compound, space group, theory, atomic volume [Å^3/atom]
FePdBr6, C2/m, r²SCAN+U+rVV10, 26.1